formula  space group  theory  result
TlPbFCl2  P21/m  SCAN  theoretical bandgap 3.54 eV
lanthanum yttrium ruthenium silicide La₂YRu₃Si₆  C2/m, monoclinic  DFT (r2SCAN)  electronic DOS in a window of about ±0.4 eV centered on the Fermi energy 0.567 states/eV per atom; largest normal-mode wavenumber at the simulation cell's Brillouin-zone center 368.8 cm^-1